Relaxed structures from a DFT study of these cases:
- bis(ethylcyclopentadienyl)ruthenium adsorbed on a full inhibitor layer of bis(dimethylamino)dimethylsilane (bound by SiMe2(NMe2)2 + H* → SiC4H12N* + C2H7N; 2.0 per nm²) on amorphous MoO3 with 4.1 OH per nm² (a model of molybdenum's native oxide)
- the reaction Ru(EtCp)2 → C14H17Ru* + H* (by C-H scission; Ru(EtCp)2 = bis(ethylcyclopentadienyl)ruthenium) at a full inhibitor layer of bis(dimethylamino)dimethylsilane (bound by SiMe2(NMe2)2 + H* → SiC4H12N* + C2H7N; 2.0 per nm²) on amorphous MoO3 with 4.1 OH per nm² (a model of molybdenum's native oxide)
- the reaction O-[C4H12NSi]* + Ru(EtCp)2 → O-Ru(EtCp)* + [C4H12NSi]EtCp (Ru(EtCp)2 = bis(ethylcyclopentadienyl)ruthenium) at a full inhibitor layer of bis(dimethylamino)dimethylsilane (bound by SiMe2(NMe2)2 + H* → SiC4H12N* + C2H7N; 2.0 per nm²) on amorphous MoO3 with 4.1 OH per nm² (a model of molybdenum's native oxide)
- the reaction O-H* + Ru(EtCp)2 → O-Ru(EtCp)* + EtCpH (Ru(EtCp)2 = bis(ethylcyclopentadienyl)ruthenium) at a full inhibitor layer of bis(dimethylamino)dimethylsilane (bound by SiMe2(NMe2)2 + H* → SiC4H12N* + C2H7N; 2.0 per nm²) on amorphous MoO3 with 4.1 OH per nm² (a model of molybdenum's native oxide)
- bis(ethylcyclopentadienyl)ruthenium adsorbed on a full inhibitor layer of bis(dimethylamino)dimethylsilane (bound by SiMe2(NMe2)2 + H* → SiC4H12N* + C2H7N; 2.0 per nm²), less one molecule per cell, on amorphous MoO3 with 4.1 OH per nm² (a model of molybdenum's native oxide)
- the reaction Ru(EtCp)2 → C14H17Ru* + H* (by C-H scission; Ru(EtCp)2 = bis(ethylcyclopentadienyl)ruthenium) at a full inhibitor layer of bis(dimethylamino)dimethylsilane (bound by SiMe2(NMe2)2 + H* → SiC4H12N* + C2H7N; 2.0 per nm²), less one molecule per cell, on amorphous MoO3 with 4.1 OH per nm² (a model of molybdenum's native oxide)
- the reaction O-H* + Ru(EtCp)2 → O-Ru(EtCp)* + EtCpH (Ru(EtCp)2 = bis(ethylcyclopentadienyl)ruthenium) at a full inhibitor layer of bis(dimethylamino)dimethylsilane (bound by SiMe2(NMe2)2 + H* → SiC4H12N* + C2H7N; 2.0 per nm²), less one molecule per cell, on amorphous MoO3 with 4.1 OH per nm² (a model of molybdenum's native oxide)
- the reaction O-[C4H12NSi]* + Ru(EtCp)2 → O-Ru(EtCp)* + [C4H12NSi]EtCp (Ru(EtCp)2 = bis(ethylcyclopentadienyl)ruthenium) at a full inhibitor layer of bis(dimethylamino)dimethylsilane (bound by SiMe2(NMe2)2 + H* → SiC4H12N* + C2H7N; 2.0 per nm²), less one molecule per cell, on amorphous MoO3 with 4.1 OH per nm² (a model of molybdenum's native oxide)

They can include metastable forms and reference structures, such as a clean host or a free molecule. Learned potentials proposed many of the starting structures, and made any amorphous part.

A slab (C26H57Mo24N3O75RuSi3), relaxed in r2SCAN+rVV10 with the first 43 atoms held:
189
Lattice="13 0 0 -6.5 11.2583 0 0 0 32.5" pbc="T T F"
O -2.151 4.494 6
O -0.95 9.185 7.229
O 8.567 1.091 7.396
Mo -2.117 4.834 7.626
O -1.539 6.527 7.747
O 6.435 5.624 7.984
O 9.152 5.327 8.115
O -0.499 4.087 8.322
O 10.257 3.019 8.43
O 5.813 8.746 8.506
O 2.169 2.164 8.592
O 3.189 4.625 8.637
Mo -1.074 8.255 8.609
O 0.763 7.199 8.722
Mo 8.963 1.84 8.828
O 2.924 8.847 8.979
O 7.749 3.328 9.081
Mo 7.602 5.463 9.164
O -2.623 8.65 9.317
O 4.824 2.537 9.488
Mo 2.947 3.269 9.6
O 0.022 9.267 9.84
O 9.829 0.616 9.915
O -0.38 1.605 9.937
O 7.693 7.056 9.885
Mo 1.635 8.255 9.87
Mo -0.291 3.282 9.985
O -5.095 9.765 10.029
O 7.378 1.193 10.089
Mo 6.277 8.704 10.109
O -2.503 11.09 10.23
Mo 6.331 2.698 10.397
O 1.331 3.843 10.587
O 6.424 4.612 10.554
O -1.199 6.78 10.633
O 5.244 7.024 10.683
O 5.21 9.742 10.908
Mo -3.538 9.984 10.949
O 9.081 5.018 10.977
O -1.529 3.874 11.064
O 2.178 7.141 11.236
O 3.85 4.557 11.278
O 2.118 9.838 11.312
O 3.022 2.056 11.495
Mo 9.027 0.259 11.621
O 9.049 2.449 11.69
Mo 4.895 5.768 11.89
O -2.668 8.624 12.019
O 5.983 2.455 12.061
Mo 9.64 4.037 12.292
Mo -1.514 7.23 12.254
O 7.349 8.258 12.315
O -4.098 10.884 12.348
O 10.347 0.223 12.64
O 0.138 7.729 12.804
O 7.554 0.516 12.867
O -2.174 5.769 12.957
O 0.816 1.969 13.054
O 6.095 5.107 13.067
O 3.921 6.701 13.079
Mo 2.716 1.659 13.169
Mo 1.971 7.132 13.201
O 11.028 3.089 13.495
O 4.593 0.745 13.555
O 8.549 4.403 13.593
O 1.543 5.687 13.942
Mo 6.28 1.216 13.959
O 3.263 3.036 13.968
Mo 7.195 8.411 14.041
Mo -0.555 2.326 14.262
O 2.239 8.364 14.366
O 5.851 9.505 14.365
O 6.558 2.901 14.636
O -1.867 8.011 14.658
O 6.94 6.792 14.765
H 2.944 9.682 14.821
O 2.217 0.615 14.89
Mo 6.704 4.791 14.908
O -4.353 8.996 14.869
H -2.167 10.629 14.937
O 11.946 0.904 15.155
O 3.437 10.481 15.171
O 6.555 0.322 15.357
O 0.05 3.416 15.395
O 5.271 4.955 15.752
O -2.381 10.348 15.844
H 1.102 9.583 16.121
Mo 4.98 10.287 16.139
O 7.94 4.818 16.213
Mo -2.561 8.304 16.203
H 2.74 5.588 16.267
H 9.507 2.369 16.434
H 2.865 7.344 16.371
Mo -4.332 10.922 16.436
O -3.517 6.822 16.51
O 6.9 10.504 16.574
O 4.83 8.698 16.676
C 2.522 6.456 16.893
H 8.442 1.117 17.058
H 5.8 2.134 17.087
H 0.863 4.449 17.122
H 3.86 3.711 17.248
N 1.093 6.526 17.153
C 1.232 9.495 17.197
C 9.101 1.937 17.354
O -1.175 8.065 17.368
O -3.752 9.369 17.45
H 2.299 9.521 17.417
O 2.368 0.845 17.621
H -0.668 2.67 17.581
O 4.486 11.213 17.644
C 0.586 5.297 17.746
H 0.758 10.367 17.653
H 8.495 2.7 17.844
H -0.506 5.321 17.8
H 3.12 6.359 17.816
Si 0.455 7.958 17.824
Mo 8.444 5.777 17.92
H 4.735 1.06 17.995
C 5.5 1.832 18.1
C 3.761 3.506 18.321
Si 10.479 1.338 18.45
H 2.925 2.817 18.45
H 6.163 8.842 18.443
H 6.37 1.387 18.588
C -1.113 2.53 18.57
O 7.011 4.84 18.64
O 9.785 5.109 18.699
O 8.103 7.278 18.729
H 3.51 4.442 18.816
H 0.98 5.118 18.761
H 0.414 0.135 18.944
N 4.991 2.952 18.875
H -1.466 3.506 18.906
H -1.96 10.156 18.908
H -0.328 2.191 19.248
H 2.461 10.429 19.313
C 6.402 9.29 19.392
H -2.072 7.566 19.552
Si 6.065 3.98 19.705
C 0.629 7.834 19.68
Ru -4.54 9.016 19.745
C 6.768 10.618 19.681
H 3.325 1.192 19.836
H 1.693 7.616 19.839
N 9.999 0.848 20.024
C -2.037 9.841 19.951
H 4.721 6.038 20.118
H 0.068 7.01 20.122
C -2.476 8.397 20.106
H 7.772 2.24 20.204
H 0.4 8.745 20.23
C 2.718 10.911 20.254
H -1.07 10.066 20.432
C 7.287 3.053 20.749
C 5.091 5.204 20.719
C 6.486 8.633 20.671
C -3.197 10.496 20.678
C 3.18 0.718 20.806
H 6.256 7.589 20.826
H 1.782 11.136 20.788
H 3.282 10.186 20.858
H 2.178 0.981 21.15
H 10.977 2.391 21.062
H 8.079 3.741 21.057
C 6.512 10.863 21.118
H 4.231 4.722 21.189
C 10.329 1.535 21.254
C -3.254 8.257 21.276
H 5.228 1.002 21.471
H 5.718 5.61 21.517
H 0.044 0.573 21.594
H 6.827 2.642 21.649
C -3.701 9.572 21.631
C 6.312 9.673 21.721
C 4.218 1.253 21.796
H 9.427 1.901 21.759
H -3.505 7.337 21.783
H 10.844 0.86 21.949
H 4.157 2.34 21.867
H -4.335 9.825 22.466
H 4.066 0.829 22.793
H 4.635 7.759 22.789
H 3.89 9.326 23.093
C 6.06 9.366 23.153
C 4.713 8.672 23.383
H 6.857 8.709 23.529
H 6.109 10.288 23.74
H 4.585 8.404 24.433

A slab (C12H39Mo24N3O75Si3), relaxed in r2SCAN+rVV10 with the first 43 atoms held:
156
Lattice="13 0 0 -6.5 11.2583 0 0 0 30" pbc="T T F"
O -2.151 4.494 6
O -0.95 9.185 7.229
O 8.567 1.091 7.396
Mo -2.117 4.834 7.626
O -1.539 6.527 7.747
O 6.435 5.624 7.984
O 9.152 5.327 8.115
O -0.499 4.087 8.322
O 10.257 3.019 8.43
O 5.813 8.746 8.506
O 2.169 2.164 8.592
O 3.189 4.625 8.637
Mo -1.074 8.255 8.609
O 0.763 7.199 8.722
Mo 8.963 1.84 8.828
O 2.924 8.847 8.979
O 7.749 3.328 9.081
Mo 7.602 5.463 9.164
O -2.623 8.65 9.317
O 4.824 2.537 9.488
Mo 2.947 3.269 9.6
O 0.022 9.267 9.84
O 9.829 0.616 9.915
O -0.38 1.605 9.937
O 7.693 7.056 9.885
Mo 1.635 8.255 9.87
Mo -0.291 3.282 9.985
O -5.095 9.765 10.029
O 7.378 1.193 10.089
Mo 6.277 8.704 10.109
O -2.503 11.09 10.23
Mo 6.331 2.698 10.397
O 1.331 3.843 10.587
O 6.424 4.612 10.554
O -1.199 6.78 10.633
O 5.244 7.024 10.683
O 5.21 9.742 10.908
Mo -3.538 9.984 10.949
O 9.081 5.018 10.977
O -1.529 3.874 11.064
O 2.178 7.141 11.236
O 3.85 4.557 11.278
O 2.118 9.838 11.312
O 3.019 2.055 11.467
Mo 9.023 0.256 11.622
O 9.06 2.449 11.701
Mo 4.898 5.766 11.883
O -2.691 8.601 11.976
O 5.977 2.445 12.059
Mo 9.652 4.04 12.292
Mo -1.512 7.226 12.258
O 7.3 8.279 12.297
O -4.078 10.897 12.36
O 10.326 0.21 12.661
O 0.159 7.709 12.78
O 7.532 0.511 12.855
O -2.155 5.747 12.94
O 6.121 5.109 13.042
Mo 2.704 1.693 13.142
O 0.818 2.013 13.057
O 3.919 6.68 13.084
Mo 1.961 7.063 13.211
O 11.045 3.094 13.521
O 4.573 0.762 13.626
O 8.559 4.401 13.599
O 3.285 3.071 13.911
O 1.507 5.584 13.87
Mo 6.29 1.188 13.991
Mo 7.189 8.413 14.026
Mo -0.558 2.305 14.3
O -1.869 8.024 14.432
O 5.83 9.464 14.421
O 2.198 8.209 14.467
O 6.588 2.873 14.652
O 6.982 6.793 14.729
O -4.338 9.035 14.803
O 2.133 0.734 14.921
Mo 6.712 4.777 14.869
H 2.884 9.546 14.946
H -2.259 10.805 14.95
O 11.922 0.846 15.114
O 3.387 10.353 15.26
O 6.596 0.262 15.362
O 0.028 3.344 15.493
O 5.25 4.968 15.647
O -2.47 10.436 15.831
Mo -2.571 8.352 15.97
O 7.915 4.873 16.221
Mo 4.954 10.214 16.194
H 9.873 2.782 16.376
O -3.474 6.902 16.384
Mo -4.375 11.039 16.439
H 8.818 1.378 16.515
O 6.911 10.522 16.612
H 3.201 3.822 16.738
H 0.562 6.049 16.65
H 4.963 2.253 16.774
H 1.932 8.247 16.837
O 4.879 8.65 16.787
C 9.335 2.152 17.089
O -1.161 8.278 17.091
H 1.334 9.88 17.138
H -0.855 5.23 17.33
O -3.775 9.351 17.404
H 8.583 2.771 17.58
C 0.159 5.586 17.554
C 1.525 8.91 17.603
O 4.487 11.209 17.645
O 2.352 0.912 17.658
H -0.456 2.572 17.707
C 5.165 2.423 17.84
C 3.321 4.011 17.812
H 0.772 4.711 17.777
H -4.464 8.775 17.825
Mo 8.332 5.883 17.876
H 6.245 2.353 17.988
H 3.076 5.057 17.992
N 4.682 3.732 18.227
Si 10.493 1.414 18.34
H 2.593 3.38 18.34
O 7.736 7.443 18.284
Si -0.007 8.178 18.328
H 4.678 1.608 18.392
H 2.292 9.033 18.372
H 4.689 6.854 18.515
C -0.934 2.326 18.658
O 9.774 5.557 18.699
N 0.169 6.518 18.673
H 7.848 0.661 18.805
O 7.113 4.823 18.774
H -0.226 1.723 19.231
H -1.12 3.26 19.19
Si 5.544 4.686 19.351
C 4.795 6.374 19.49
H -0.881 10.162 19.46
C 8.309 0.562 19.79
N 9.652 1.103 19.793
C -0.711 9.124 19.758
H -1.194 5.481 19.925
C -0.183 5.905 19.938
H 3.81 6.333 19.961
H 5.434 7.014 20.103
H -1.67 8.702 20.066
H 1.8 10.755 20.056
H 0.523 5.096 20.164
H 7.677 1.088 20.517
H -0.043 9.13 20.622
H -0.128 6.633 20.748
H 6.191 2.861 20.877
C 5.763 3.859 21.002
C 10.305 0.953 21.078
H 11.293 1.41 21.065
H 3.917 11.155 21.362
H 4.802 3.746 21.51
H 6.43 4.428 21.654
H 9.715 1.446 21.86

A slab (C12H39Mo24N3O75Si3), relaxed in r2SCAN+rVV10 with the first 43 atoms held:
156
Lattice="13 0 0 -6.5 11.2583 0 0 0 30" pbc="T T F"
O -2.151 4.494 6
O -0.95 9.185 7.229
O 8.567 1.091 7.396
Mo -2.117 4.834 7.626
O -1.539 6.527 7.747
O 6.435 5.624 7.984
O 9.152 5.327 8.115
O -0.499 4.087 8.322
O 10.257 3.019 8.43
O 5.813 8.746 8.506
O 2.169 2.164 8.592
O 3.189 4.625 8.637
Mo -1.074 8.255 8.609
O 0.763 7.199 8.722
Mo 8.963 1.84 8.828
O 2.924 8.847 8.979
O 7.749 3.328 9.081
Mo 7.602 5.463 9.164
O -2.623 8.65 9.317
O 4.824 2.537 9.488
Mo 2.947 3.269 9.6
O 0.022 9.267 9.84
O 9.829 0.616 9.915
O -0.38 1.605 9.937
O 7.693 7.056 9.885
Mo 1.635 8.255 9.87
Mo -0.291 3.282 9.985
O -5.095 9.765 10.029
O 7.378 1.193 10.089
Mo 6.277 8.704 10.109
O -2.503 11.09 10.23
Mo 6.331 2.698 10.397
O 1.331 3.843 10.587
O 6.424 4.612 10.554
O -1.199 6.78 10.633
O 5.244 7.024 10.683
O 5.21 9.742 10.908
Mo -3.538 9.984 10.949
O 9.081 5.018 10.977
O -1.529 3.874 11.064
O 2.178 7.141 11.236
O 3.85 4.557 11.278
O 2.118 9.838 11.312
O 3.017 2.054 11.465
Mo 9.024 0.256 11.622
O 9.065 2.448 11.692
Mo 4.899 5.766 11.883
O -2.693 8.599 11.973
O 5.978 2.447 12.06
Mo 9.654 4.037 12.288
Mo -1.513 7.224 12.259
O 7.301 8.28 12.294
O -4.078 10.897 12.361
O 10.328 0.211 12.66
O 0.158 7.705 12.78
O 7.535 0.518 12.852
O -2.156 5.743 12.939
O 6.118 5.103 13.047
Mo 2.703 1.691 13.14
O 0.817 2.01 13.057
O 3.921 6.681 13.082
Mo 1.963 7.069 13.211
O 11.043 3.086 13.519
O 4.572 0.76 13.62
O 8.557 4.389 13.594
O 3.286 3.07 13.907
O 1.515 5.592 13.88
Mo 6.287 1.189 13.987
Mo 7.191 8.414 14.023
Mo -0.557 2.306 14.301
O -1.869 8.026 14.422
O 5.833 9.464 14.418
O 2.203 8.22 14.461
O 6.572 2.871 14.663
O 6.994 6.791 14.724
O -4.336 9.039 14.801
O 2.134 0.738 14.927
Mo 6.718 4.775 14.871
H 2.885 9.564 14.94
H -2.261 10.805 14.947
O 11.928 0.85 15.128
O 3.387 10.372 15.251
O 6.593 0.252 15.35
O 0.028 3.358 15.484
O 5.268 4.989 15.665
O -2.468 10.436 15.828
Mo -2.567 8.352 15.963
O 7.937 4.864 16.209
Mo 4.951 10.228 16.192
H 9.715 2.6 16.331
O -3.466 6.901 16.377
Mo -4.376 11.032 16.439
H 3.382 3.528 16.636
O 6.911 10.516 16.612
H 8.628 1.264 16.69
H 0.637 6.063 16.707
H 1.939 8.263 16.84
O 4.869 8.659 16.772
H 5.2 2 16.986
C 9.217 2.065 17.145
O -1.152 8.28 17.079
H 1.329 9.896 17.109
H -0.79 5.24 17.357
O -3.77 9.343 17.399
H -0.575 2.65 17.644
H 8.529 2.757 17.632
C 0.212 5.61 17.606
C 1.525 8.936 17.594
O 4.481 11.211 17.65
O 2.349 0.894 17.668
C 3.414 3.855 17.682
H 3.191 4.922 17.697
H -4.462 8.765 17.815
H 0.829 4.746 17.864
Mo 8.331 5.883 17.864
C 5.217 2.258 18.053
H 2.622 3.317 18.218
N 4.722 3.604 18.256
H 4.644 6.757 18.328
O 7.728 7.444 18.259
Si -0.006 8.212 18.326
Si 10.453 1.397 18.358
H 6.252 2.178 18.394
H 2.29 9.079 18.361
H 4.615 1.505 18.577
C -1.007 2.383 18.611
O 9.767 5.562 18.699
N 0.178 6.562 18.709
O 7.107 4.828 18.757
H 7.876 0.508 18.942
H -0.25 1.814 19.157
H -1.214 3.308 19.151
Si 5.531 4.667 19.316
C 4.719 6.33 19.33
H -0.893 10.218 19.409
C -0.728 9.185 19.729
N 9.688 1.068 19.849
H 3.711 6.275 19.752
C 8.369 0.474 19.914
H -1.217 5.532 19.932
H 5.302 7.026 19.937
C -0.211 5.966 19.972
H -1.692 8.772 20.031
H 0.494 5.168 20.236
H 1.914 10.681 20.228
H 7.736 1.006 20.636
H -0.071 9.207 20.601
H -0.19 6.708 20.77
H 11.361 1.479 21.047
H 6.244 2.975 20.966
C 5.762 3.954 21.018
C 10.393 0.986 21.112
H 4.058 11.203 21.423
H 4.8 3.825 21.519
H 6.387 4.598 21.641
H 9.815 1.48 21.902

A slab (C26H57Mo24N3O75RuSi3), relaxed in r2SCAN+rVV10 with the first 43 atoms held:
189
Lattice="13 0 0 -6.5 11.2583 0 0 0 32.5" pbc="T T F"
O -2.151 4.494 6
O -0.95 9.185 7.229
O 8.567 1.091 7.396
Mo -2.117 4.834 7.626
O -1.539 6.527 7.747
O 6.435 5.624 7.984
O 9.152 5.327 8.115
O -0.499 4.087 8.322
O 10.257 3.019 8.43
O 5.813 8.746 8.506
O 2.169 2.164 8.592
O 3.189 4.625 8.637
Mo -1.074 8.255 8.609
O 0.763 7.199 8.722
Mo 8.963 1.84 8.828
O 2.924 8.847 8.979
O 7.749 3.328 9.081
Mo 7.602 5.463 9.164
O -2.623 8.65 9.317
O 4.824 2.537 9.488
Mo 2.947 3.269 9.6
O 0.022 9.267 9.84
O 9.829 0.616 9.915
O -0.38 1.605 9.937
O 7.693 7.056 9.885
Mo 1.635 8.255 9.87
Mo -0.291 3.282 9.985
O -5.095 9.765 10.029
O 7.378 1.193 10.089
Mo 6.277 8.704 10.109
O -2.503 11.09 10.23
Mo 6.331 2.698 10.397
O 1.331 3.843 10.587
O 6.424 4.612 10.554
O -1.199 6.78 10.633
O 5.244 7.024 10.683
O 5.21 9.742 10.908
Mo -3.538 9.984 10.949
O 9.081 5.018 10.977
O -1.529 3.874 11.064
O 2.178 7.141 11.236
O 3.85 4.557 11.278
O 2.118 9.838 11.312
O 3.005 2.054 11.422
Mo 9.006 0.263 11.634
O 9.072 2.456 11.683
Mo 4.893 5.767 11.895
O -2.622 8.642 12.034
O 5.991 2.434 12.058
Mo 9.668 4.038 12.279
Mo -1.493 7.218 12.253
O 7.568 8.306 12.335
O -4.089 10.881 12.363
O 10.334 0.219 12.645
O 0.156 7.724 12.78
O 7.579 0.564 12.936
O -2.147 5.735 12.937
O 0.778 1.867 13.027
O 6.111 5.139 13.027
Mo 2.729 1.731 13.105
O 3.889 6.677 13.116
Mo 1.971 7.029 13.207
O 11.058 3.038 13.511
O 4.492 0.914 13.555
O 8.589 4.385 13.608
O 3.106 3.198 13.831
O 1.439 5.55 13.803
Mo 6.235 1.247 13.984
Mo 7.375 8.453 14.045
Mo -0.564 2.202 14.257
O 5.966 9.452 14.349
O 2.135 8.149 14.512
O -1.82 7.83 14.604
O 6.517 2.865 14.669
O 7.23 6.82 14.703
Mo 6.799 4.855 14.864
H 2.863 9.38 14.897
O 2.173 0.801 14.981
O 11.896 0.746 15.12
O -4.225 9.083 15.13
O 3.409 10.191 15.192
O 6.312 0.212 15.368
O 0.08 3.236 15.425
O 5.449 5.209 15.768
H -1.532 10.816 15.828
H 9.623 2.295 16.12
Mo -2.535 8.313 16.068
Mo 4.974 10.162 16.102
O -2.38 10.344 16.089
H 4.091 2.938 16.185
O 8.074 4.715 16.318
Mo -4.336 11.011 16.387
H 8.611 0.933 16.574
H 0.795 6.056 16.562
O -6.037 10.525 16.597
O -3.5 6.919 16.654
O 5.059 8.575 16.654
H 2.019 8.148 16.804
H 3.496 4.432 16.883
C 9.154 1.795 16.972
C 3.749 3.402 17.118
H -0.586 5.107 17.132
H 1.387 9.764 17.099
O -1.143 8.247 17.245
H 5.835 1.71 17.296
H 8.429 2.487 17.399
H 2.84 2.881 17.433
C 0.392 5.512 17.42
H -0.597 2.491 17.468
H 1.054 4.664 17.618
C 1.614 8.805 17.573
O 4.473 11.04 17.627
O 2.459 0.753 17.718
Mo 8.405 5.653 17.84
O -3.8 9.319 17.809
H 4.193 6.521 17.876
N 4.784 3.336 18.134
Si 10.415 1.269 18.226
C 5.426 2.046 18.259
Si 0.123 8.049 18.347
H -4.382 8.515 18.251
H 2.394 8.958 18.324
C -1.049 2.271 18.437
H -3.3 9.722 18.53
H 4.727 1.274 18.611
O 9.664 4.846 18.609
N 0.295 6.373 18.592
O 6.828 5.158 18.686
O 8.099 7.439 18.805
H 7.932 0.212 18.909
H -1.258 3.219 18.931
C 4.09 6.064 18.863
H 5.879 9.217 18.882
H -0.311 1.713 19.022
H 6.257 2.1 18.966
H 3.055 5.728 18.976
Si 5.275 4.659 19.089
H 4.277 6.837 19.609
N 9.666 1.039 19.75
H -1.141 5.247 19.674
H -0.568 9.967 19.709
C -0.133 5.668 19.782
C 7.281 7.765 19.846
C 6.182 8.673 19.762
C 8.428 0.304 19.877
H 1.888 0.588 19.882
C -0.42 8.901 19.906
H 0.556 4.839 19.986
H -1.356 8.481 20.283
H 2.091 10.547 20.268
H -2.959 6.763 20.475
H 7.739 0.813 20.565
H -0.13 6.33 20.648
H 0.328 8.818 20.698
H -2.655 10.219 20.789
C 1.922 0.113 20.851
H 11.199 1.876 20.905
C 5.43 4.125 20.87
C 10.329 1.231 21.021
H 6.223 3.386 21.011
C 5.529 8.658 21.031
H 8.127 5.25 21.092
H 4.493 3.676 21.208
C 7.359 7.22 21.17
H 4.636 9.211 21.285
Ru 7.53 9.414 21.313
C -3.553 10.496 21.319
H 10.661 0.284 21.472
H 5.653 4.978 21.514
C -3.21 6.544 21.513
H 9.647 1.714 21.733
C 8.316 6.175 21.651
H 0.066 0.853 21.845
H -2.575 5.716 21.836
C 0.963 0.257 21.897
C 6.246 7.767 21.89
H -2.978 7.426 22.111
C -3.886 10.097 22.65
H 8.087 5.954 22.697
H 5.995 7.528 22.914
C -5.119 10.728 23.018
H -3.301 9.455 23.291
H 5.256 10.035 23.676
H 11.918 0.517 23.91
C 5.704 10.801 24.312
C -5.782 10.642 24.356
H -5.521 9.683 24.815
H 1.144 0.158 25.007
H 5.273 10.718 25.311

A slab (C26H57Mo24N3O75RuSi3), relaxed in r2SCAN+rVV10 with the first 43 atoms held:
189
Lattice="13 0 0 -6.5 11.2583 0 0 0 32.5" pbc="T T F"
O -2.151 4.494 6
O -0.95 9.185 7.229
O 8.567 1.091 7.396
Mo -2.117 4.834 7.626
O -1.539 6.527 7.747
O 6.435 5.624 7.984
O 9.152 5.327 8.115
O -0.499 4.087 8.322
O 10.257 3.019 8.43
O 5.813 8.746 8.506
O 2.169 2.164 8.592
O 3.189 4.625 8.637
Mo -1.074 8.255 8.609
O 0.763 7.199 8.722
Mo 8.963 1.84 8.828
O 2.924 8.847 8.979
O 7.749 3.328 9.081
Mo 7.602 5.463 9.164
O -2.623 8.65 9.317
O 4.824 2.537 9.488
Mo 2.947 3.269 9.6
O 0.022 9.267 9.84
O 9.829 0.616 9.915
O -0.38 1.605 9.937
O 7.693 7.056 9.885
Mo 1.635 8.255 9.87
Mo -0.291 3.282 9.985
O -5.095 9.765 10.029
O 7.378 1.193 10.089
Mo 6.277 8.704 10.109
O -2.503 11.09 10.23
Mo 6.331 2.698 10.397
O 1.331 3.843 10.587
O 6.424 4.612 10.554
O -1.199 6.78 10.633
O 5.244 7.024 10.683
O 5.21 9.742 10.908
Mo -3.538 9.984 10.949
O 9.081 5.018 10.977
O -1.529 3.874 11.064
O 2.178 7.141 11.236
O 3.85 4.557 11.278
O 2.118 9.838 11.312
O 3.001 2.05 11.424
Mo 9.008 0.262 11.632
O 9.072 2.455 11.691
Mo 4.893 5.768 11.893
O -2.634 8.632 12.028
O 5.99 2.438 12.059
Mo 9.66 4.043 12.286
Mo -1.497 7.215 12.254
O 7.528 8.289 12.355
O -4.091 10.879 12.363
O 10.33 0.216 12.65
O 0.155 7.716 12.778
O 7.567 0.551 12.923
O -2.147 5.728 12.937
O 0.778 1.883 13.029
O 6.13 5.156 13.008
Mo 2.72 1.728 13.106
O 3.893 6.68 13.115
Mo 1.972 7.03 13.209
O 4.497 0.902 13.55
O 11.052 3.048 13.52
O 8.569 4.391 13.603
O 3.123 3.189 13.828
O 1.45 5.552 13.815
Mo 6.231 1.228 13.979
Mo 7.348 8.442 14.066
Mo -0.566 2.216 14.263
O 5.945 9.449 14.358
O 2.138 8.154 14.509
O -1.822 7.845 14.583
O 6.516 2.842 14.677
O 7.186 6.825 14.751
Mo 6.763 4.832 14.875
H 2.864 9.392 14.909
O 2.172 0.804 14.978
O 11.895 0.759 15.12
O -4.243 9.088 15.096
O 3.402 10.203 15.212
O 6.332 0.188 15.355
O 0.075 3.249 15.433
O 5.327 5.17 15.644
H -1.54 10.814 15.799
H 9.633 2.298 16.116
Mo -2.542 8.313 16.053
Mo 4.97 10.18 16.119
O -2.39 10.347 16.053
H 3.992 2.959 16.225
O 7.971 4.719 16.331
Mo -4.334 11.019 16.392
H 8.6 0.958 16.587
H 0.794 6.046 16.603
O -3.519 6.927 16.628
O -6.039 10.538 16.594
O 5.06 8.596 16.676
H 2.007 8.148 16.822
H 3.42 4.465 16.917
C 9.153 1.818 16.973
H 1.37 9.765 17.105
C 3.694 3.443 17.164
H -0.602 5.113 17.162
O -1.151 8.241 17.229
H 5.813 1.78 17.273
H 8.438 2.528 17.386
H -0.588 2.484 17.484
H 2.806 2.922 17.535
C 0.374 5.514 17.46
C 1.595 8.809 17.585
O 4.469 11.067 17.634
O 2.465 0.764 17.716
H 1.028 4.664 17.677
H 4.118 6.543 17.838
O -3.795 9.329 17.772
Mo 8.403 5.694 17.856
N 4.78 3.411 18.124
Si 10.404 1.296 18.238
C 5.438 2.129 18.245
H -4.378 8.495 18.274
H 2.37 8.967 18.34
Si 0.098 8.059 18.353
C -1.057 2.293 18.451
H -3.263 9.734 18.469
H 4.762 1.355 18.639
O 9.64 4.843 18.611
N 0.268 6.387 18.622
O 6.793 5.257 18.708
C 4.05 6.127 18.846
O 8.143 7.492 18.836
H 7.926 0.226 18.907
H 6.296 2.204 18.918
H -1.266 3.255 18.917
H 5.92 9.278 18.871
H 3.02 5.797 19.01
H -0.335 1.745 19.064
Si 5.254 4.739 19.086
H 4.264 6.933 19.55
H -1.166 5.263 19.707
H -0.592 10.005 19.671
N 9.653 1.059 19.758
C -0.164 5.696 19.818
C 6.213 8.742 19.758
C 8.405 0.339 19.881
H 1.745 0.723 19.887
C 7.31 7.835 19.865
C -0.469 8.939 19.888
H 0.532 4.878 20.043
H -1.419 8.543 20.253
H 2.052 10.592 20.302
H 7.708 0.873 20.542
H -2.954 6.764 20.501
H -2.696 10.413 20.636
H -0.178 6.372 20.674
H 0.261 8.857 20.697
C 1.849 0.232 20.843
H 11.176 1.915 20.913
C 5.38 4.21 20.873
C 10.29 1.294 21.035
H 6.16 3.459 21.023
C 5.548 8.743 21.021
H 8.095 5.315 21.141
H 4.433 3.776 21.204
C 7.371 7.299 21.192
C -3.571 10.641 21.226
H 4.657 9.303 21.263
Ru -5.449 9.497 21.306
H 10.592 0.359 21.532
H 5.61 5.062 21.517
C -3.212 6.576 21.543
H 9.601 1.818 21.71
C 8.307 6.243 21.687
C 0.952 0.32 21.948
H -2.595 5.743 21.888
C 6.255 7.859 21.896
H 0.033 0.885 21.966
H -2.961 7.467 22.121
C -3.808 10.201 22.565
H 8.073 6.042 22.737
H 5.994 7.63 22.919
C -5.036 10.78 23.022
H -3.162 9.567 23.153
H 5.398 10.019 23.798
H 12.038 0.492 24.1
C -5.617 10.64 24.394
C 5.866 10.767 24.441
H -5.31 9.674 24.806
H 1.33 0.145 25.042
H 5.495 10.631 25.458
